Simulation summary

Formula  Symmetry  Method  Remark  Highest phonon wavenumber at q = 0 (without LO–TO splitting) [cm⁻¹]
AgAuSnO2  C2/c  PBEsol  without LO-TO splitting  540
Ag3In4Sn  P4mm  MACE-MPA-0 (machine-learned potential)  without LO-TO splitting  104
K2NiPbO4  P2/m  CHGNet 0.3.0 (machine-learned potential)  without LO-TO splitting  466
V2WSi6  C222  PBEsol  without LO-TO splitting  450
ZnSiO3  Cmcm  SevenNet-l3i5 (machine-learned potential)  without LO-TO splitting  724
Cs2Ba2PAs  P4mm  PBEsol  without LO-TO splitting  183
C2H4Bi4  Cc  rVV10  without LO-TO splitting  2900
ScHfRuIn  P4mm  PBEsol  without LO-TO splitting  254